[r2SCAN+rVV10] FePt₆Cu (Fm3̄m), neutral iron antisite on the copper site (Fe(Cu)), 32-atom cell, from the pure elements (remark: not the ground state): defect formation energy = -0.87 eV
[r2SCAN] Hf5MoN6 (P-6m2), neutral Hf vacancy (site 3 of 3), 48-atom cell, from the pure elements: defect formation energy = 1.81 eV
[r2SCAN] Hf2ZrGeO8 (I-42m), neutral Hf interstitial, 24-atom cell, from the pure elements (remark: doubtful): defect formation energy = 4.13 eV
[PBEsol] CaPd₆In₆ (C2/m), neutral palladium antisite on the indium site (Pd(In)) (14-fold site), 26-atom cell, from the pure elements: defect formation energy = 0.57 eV
[HSE06] hexagonal LaPO₄, neutral interstitial oxygen (Oᵢ), 36-atom cell, from the pure elements: defect formation energy = 2.00 eV
[r2SCAN+D3(BJ)] YScGa₂N₄ (P2/m), neutral yttrium monovacancy (V(Y)), 32-atom cell, from the pure elements: defect formation energy = 8.48 eV
[BEEF-vdW] IrAsTe (P2₁3), neutral iridium antisite on the tellurium site (Ir(Te)), 48-atom cell, from the pure elements (remark: doubtful: it includes the strain energy of another functional's geometry): defect formation energy = 2.81 eV
[PBEsol] Mg₂Zn₄S₅Se (Cm), neutral sulfur monovacancy (V(S)) (site 3 of 5), 36-atom cell, from the pure elements: defect formation energy = 3.60 eV
[r2SCAN+D3(BJ)-ATM] ordered Hf₀.₅Zr₀.₅Se₁.₅Te₀.₅ (C2/m), neutral zirconium antisite on the hafnium site (Zr(Hf)), 36-atom cell, from the pure elements: defect formation energy = -0.13 eV
[OFR2] W2OF8 (C2/m), neutral F vacancy (site 3 of 3), 33-atom cell, from the pure elements (remark: doubtful: it includes the strain energy of another functional's geometry): defect formation energy = 4.55 eV
[PET-OMAD-S (machine-learned potential)] HfTaSe4 (P-3m1), neutral Ta vacancy, 36-atom cell, from the pure elements (remark: doubtful: it includes the strain energy of another functional's geometry): defect formation energy = 3.28 eV
[r2SCAN+D3(BJ)+SOC] Sr₂IrPt₃Ga₄ (P4̄m2), neutral gallium antisite on the platinum site (Ga(Pt)) (4-fold site), 30-atom cell, from the pure elements (remark: doubtful: it includes the strain energy of another functional's geometry): defect formation energy = 1.51 eV